* free-standing 2H-MoS<sub>2</sub> monolayer with Ni at the S site: rev-vdW-DF2 (remark: not checked against measurements) formation energy when neutral (from fcc Ni and α-S) 3.32 eV
* C on S's site beside a vacancy of S in the same plane in free-standing monolayer 2H-WS2: r2SCAN+rVV10 (remark: a lower bound, as the guest's own compounds aren't counted; not checked against measurements) formation energy when neutral (W-rich, with C from graphite) 4.40 eV, formation energy when neutral (S-rich, with C from graphite) 6.95 eV
* a vacancy of S beside a vacancy of S across the layer in free-standing monolayer 1T-SnS2: r2SCAN+rVV10 (remark: depends on the cell's size; not checked against measurements) formation energy when neutral (from α-S) 2.85 eV, formation energy when neutral (Sn-rich) 1.47 eV, formation energy when neutral (S-rich) 2.85 eV
* B on Se's site in free-standing monolayer 1T-PtSe2: rev-vdW-DF2 (remark: depends on the cell's size; a lower bound, as the guest's own compounds aren't counted; not checked against measurements) formation energy when neutral (Pt-rich, with B from α-B) 1.70 eV, formation energy when neutral (Se-rich, with B from α-B) 2.14 eV
* vanadium on W's site beside a vacancy of Se in free-standing monolayer 2H-WSe<sub>2</sub>: rev-vdW-DF2 (remark: a carrier spreads over the cell; a lower bound, as the guest's own compounds aren't counted; not checked against measurements) formation energy when neutral (W-rich, with V from bcc V) 1.74 eV, formation energy when neutral (Se-rich, with V from bcc V) 1.00 eV
* free-standing 2H-MoSe<sub>2</sub> monolayer with Ni at the Mo site: rev-vdW-DF2 (remark: a lower bound, as the guest's own compounds aren't counted; not checked against measurements) formation energy when neutral (Mo-rich, with Ni from fcc Ni) 3.72 eV, formation energy when neutral (Se-rich, with Ni from fcc Ni) 1.87 eV
* substitutional defect (OH)_N in an unsupported h-BN monolayer: rev-vdW-DF2 (remark: a lower bound, as the guest's own compounds aren't counted; not checked against measurements) formation energy when neutral (B-rich, with O from O2 gas and H from H2 gas) -3.18 eV, formation energy when neutral (N-rich, with O from O2 gas and H from H2 gas) -0.63 eV
* free-standing GaS monolayer with Bi at the Ga site: rev-vdW-DF2 (remark: a lower bound, as the guest's own compounds aren't counted; not checked against measurements) formation energy when neutral (Ga-rich, with Bi from solid Bi) 2.30 eV, formation energy when neutral (S-rich, with Bi from solid Bi) 1.02 eV
* free-standing InSe monolayer with Bi at the In site: rev-vdW-DF2 (remark: a lower bound, as the guest's own compounds aren't counted; not checked against measurements) formation energy when neutral (In-rich, with Bi from solid Bi) 1.35 eV, formation energy when neutral (Se-rich, with Bi from solid Bi) 0.47 eV
* single O<sub>2</sub>-for-Se substitution in freestanding 1L GaSe: rev-vdW-DF2 (remark: a lower bound, as the guest's own compounds aren't counted; not checked against measurements) formation energy when neutral (Ga-rich, with O from O2 gas) -4.91 eV, formation energy when neutral (Se-rich, with O from O2 gas) -3.85 eV
* Cu adatom on free-standing monolayer 2H-MoTe<sub>2</sub>: r2SCAN+rVV10 (remark: the same atoms are lower as another defect; not checked against measurements) formation energy when neutral (from fcc Cu) 2.36 eV
* Re on Hf's site in free-standing monolayer 1T-HfS2: rev-vdW-DF2 (remark: a lower bound, as the guest's own compounds aren't counted; not checked against measurements) formation energy when neutral (Hf-rich, with Re from hcp Re) 4.77 eV, formation energy when neutral (S-rich, with Re from hcp Re) 0.06 eV